Calculations on BaInSnH (#156) with GGA-PBEsol yield a formation energy from the elements of -0.52 eV/atom.
Calculations on Zn₂Sn₂BiAsSb₂ (#1) with PET-OMAD-S (machine-learned potential) yield a formation energy from the elements of -0.01 eV/atom.
Calculations on In₃GaP₃Sb (#38) with r2SCAN+SOC (remark: doubtful: it includes the strain energy of another functional's geometry) yield a formation energy from the elements of -0.33 eV/atom.
Calculations on B₄PAsBiSb (#6) with GGA-PBEsol yield a formation energy from the elements of 0.33 eV/atom.
Calculations on Cs₂MgMnF₆ (#123) with r²SCAN yield a formation energy from the elements of -3.25 eV/atom.
Calculations on La₃Ag₂NiGaSn₂ (#38) with BEEF-vdW yield a formation energy from the elements of -0.52 eV/atom.
With HSE, we obtain for HfTiInAl (#139) a formation energy from the elements of -0.34 eV/atom.
With SG4, we obtain for HfZr₄C₅ (#139) (remark: doubtful: it includes the strain energy of another functional's geometry) a formation energy from the elements of -0.93 eV/atom.
With GGA-PBEsol, we obtain for Ba₃O₂ (#109) a formation energy from the elements of -2.07 eV/atom.
With rev-vdW-DF2, we obtain for Ag₂In₃ (#12) (remark: doubtful: it includes the strain energy of another functional's geometry) a formation energy from the elements of 0.02 eV/atom.
Calculations on NiCu₅ (#164) with mBEEF (remark: doubtful: it includes the strain energy of another functional's geometry) yield a formation energy from the elements of 0.01 eV/atom.
With r²SCAN, we obtain for UPdSn (#194) a formation energy from the elements of -0.55 eV/atom.
With MACE-MPA-0 (machine-learned potential), we obtain for Ti₂Pt₂Pd (#127) a formation energy from the elements of -0.81 eV/atom.
With r²SCAN, we obtain for Ca4H7F (P-43m) a formation energy from the elements of -1.10 eV/atom.
Calculations on VNi2Ga (Fm-3m) with LDA (remark: doubtful: it includes the strain energy of another functional's geometry) yield a formation energy from the elements of -0.31 eV/atom.
Calculations on LuSc₃In₂F₁₄ (#44) with r²SCAN yield a formation energy from the elements of -3.79 eV/atom.